Calculated properties

When H2 adsorbed on β-Si3N4(0001) with 6.0 OH and 6.0 NH per nm², carrying the product of O-H* + MoO2(acac)2 → O-MoO2(acac)* + Hacac (1.50 nm² supercell) is calculated with r2SCAN+rVV10 (remark: not checked against measurements; the slab has a lower form), the E_ads of the molecule (negative = bound) is -0.05 eV.
We ran PBEsol on N on O's site in a stack of amorphous HfO2 between TaN(001) electrodes (at interface 1, 2.1 Å away from the last atomic plane of the electrode, bonded to 3×Hf and 1×Ta, 8.0×10¹³ cm⁻²) (remark: one site in one model) and found that its Bader electrons gained by the electrode from the defect is -0.33 and its QTAIM atomic charge of N is -1.65 e.
When tungsten incorporated on the boron sublattice in B1 N1 (F-43m) (neutral charge state, 1 unpaired electron, defect concentration 1 × 10²⁰ cm⁻³) is calculated with r2SCAN + T-matrix and Boltzmann transport (remark: this method missed its lab check; leaves out scattering by the defect's spin or reorientation; the force constants are rough), the phonon thermal conductivity at 300 K with the defect's mass mismatch but unchanged force constants is 318 W/mK and the lattice thermal conductivity at 300 K with defect scattering from force-constant changes only is 315 W/mK.
When Pca2₁ Hf0.5Zr0.5O2 with an uncompensated oxygen-vacancy concentration of 1.56% of the O sublattice ((111)-oriented film, ε = 0% (biaxial), one Hf16Zr16O63 special quasirandom structure, monodomain, x1 along the long cell axis, x3 along P referenced to fluorite) is calculated with LDA (remark: not checked against measurements), the elastic stiffness coefficient c44 (Voigt notation) is 91 GPa, the elastic stiffness coefficient c55 (Voigt notation) is 98 GPa and the elastic stiffness coefficient c66 (Voigt notation) is 137 GPa.
When a neutral Te atom interacting with a neutral Bi atom in vacuum (lowest-lying state found, unrestricted orbitals) is calculated with scalar-relativistic r2SCAN, the ⟨S²⟩(R = 0.9 Å) is 0.76, the ⟨S²⟩(R = 1 Å) is 0.77, the ⟨S²⟩(R = 1.1 Å) is 0.76, the ⟨S²⟩(R = 1.2 Å) is 0.76, the ⟨S²⟩(R = 1.3 Å) is 0.76 and the ⟨S²⟩(R = 1.4 Å) is 0.76.
We ran B2GP-PLYP-D3(BJ)//ωB97X-D3(BJ) on the gas-phase dissociative electron attachment e⁻ + nBuSH → CH2CH2SH + C2H5⁻ (parent molecule: 1-butanethiol) (remark: not checked against measurements) and found that its thermochemical threshold at 0 K is 3.92 eV.
When a single S-for-Ir substitution 2.3 Å under the mixed Al–Ir termination of IrAl(110) (relaxed S position: off-site) is calculated with r2SCAN+rVV10 on rescaled rev-vdW-DF2 geometries (remark: the same calculation in rev-vdW-DF2 missed its lab check on pure metals; metastable, as the impurity lies over 1 eV lower away from the site), the substitution energy of S for Ir (S referenced to gas-phase H2S minus H2, Ir to solid Ir) is 3.05 eV and the energy change on moving the impurity to this site from an equivalent site 4.4 Å below the surface is -1.21 eV.
We ran r2SCAN+rVV10 on ZrCl4 on θ = 0.5 ML O (threefold hollows, 2×1) on W(110) (coverage 0.88 per nm², reacted: split into ZrCl3 (on O and W) and Cl (on W), 1 Zr-Cl bond opened) (remark: not checked against measurements; other products may be lower) and found that its energy of reactive adsorption from the gas phase, negative for exothermic adsorption is -2.47 eV.